Simulation summary

[HSE06 on r2SCAN geometries (VASP)] Ge (germanium) in Fd-3m, Se on Ge's site at the coherent twin boundary on (111), charge state 0 (remark: not checked against measurements): E_seg at the site nearest the fault plane, negative for binding = -0.091 eV, ΔE_seg (most favorable site near the fault, negative = segregation favored) = -0.195 eV
[BEEF-vdW on rescaled rev-vdW-DF2 geometries] N in place of one Ta atom 0.6 Å below the N-terminated ε-TaN(10-11) surface, N relaxes off the site (remark: the same calculation in rev-vdW-DF2 missed its lab check on pure metals; metastable, as the impurity lies over 1 eV lower away from the site; reference state: metastable, as a structure with a displaced host atom lies over 1 eV lower): segregation energy relative to the equivalent site 3.7 Å below the surface (negative if this site is favored) = -3.91 eV
[RPBE on rescaled rev-vdW-DF2 geometries] Si-terminated NiSi2(111) with one Ni atom 0.7 Å below the surface replaced by Sb, relaxed Sb position: off-site (remark: the same calculation in rev-vdW-DF2 missed its lab check on pure metals; reference state: metastable, as a structure with a displaced host atom lies lower): segregation energy relative to the equivalent site 3.8 Å below the surface (negative if this site is favored) = -3.84 eV
[r2SCAN (VASP)] GaAs (gallium arsenide) in F-43m, interstitial Cu at the extrinsic stacking fault on (111), charge state +1 (remark: not checked against measurements; uncertain by about 0.005 eV from the potential step across the fault): energy of segregation from the guest's lower-energy side of the polar fault to its preferred site within or next to the fault (negative when bound) = -0.051 eV
[RPBE on r2SCAN geometries] RuAl in Pm-3m, V on Ru's site at the antiphase boundary on (110), with a shift of 1/2[1-11], after sliding sideways from the ideal structure (remark: not checked against measurements; the reference site may not be converged; the guest's magnetic state differs between sites): E_seg at the site nearest the fault plane, negative for binding = -0.212 eV
[r²SCAN] Ru (ruthenium) in P63/mmc, Ga on Ru's site at the I1 stacking fault on (0001) (remark: not checked against measurements; the reference site may not be converged): E_seg at the site nearest the fault plane, negative for binding = -0.310 eV
[RPBE on rescaled rev-vdW-DF2 geometries] W_Sc in ScSi(010) (Sc-terminated, top-plane site), axes c < a < b (remark: the same calculation in rev-vdW-DF2 missed its lab check on pure metals; reference state: run without spin, though it may be magnetic): segregation energy relative to the equivalent site 4.8 Å below the surface (negative if this site is favored) = 0.41 eV
[PBEsol on rescaled r2SCAN geometries (VASP)] Si in P63/mmc, Ga on Si's site at the I3 (T2) stacking fault on (0001), charge -1 (remark: not checked against measurements): E_seg at the site nearest the fault plane, negative for binding = 0.006 eV
[r²SCAN] C (carbon) in Fd-3m, In on C's site at the coherent twin boundary on (111), charge state -1 (remark: not checked against measurements): E_seg at the site nearest the fault plane, negative for binding = -0.517 eV
[rev-vdW-DF2] single Sn-for-Ni substitution in the outermost atomic layer of the Ni-terminated (100) facet of δ-Ni2Si, lattice constants ordered b < a < c (remark: this method missed its lab check on pure metals): segregation energy relative to the equivalent site 4.4 Å below the surface (negative if this site is favored) = -3.61 eV
[RPBE on r2SCAN geometries] Pt (platinum) in Fm-3m, S on Pt's site at the coherent twin boundary on (111) (remark: not checked against measurements; a lower structure may be missing): E_seg at the site nearest the fault plane, negative for binding = -0.127 eV
[PBEsol on r2SCAN geometries] GaSb in F-43m, Si on Ga's site at the coherent twin boundary on (111), a rotation twin, charge +1 (remark: not checked against measurements): dopant segregation energy at the site closest to the fault plane, taken from the side of the polar fault with the lower dopant energy, negative values meaning segregation is favored = -0.012 eV, minimum segregation energy over sites near the planar fault, for the side of the polar fault on which the defect has the lower energy, negative if bound to the fault = -0.012 eV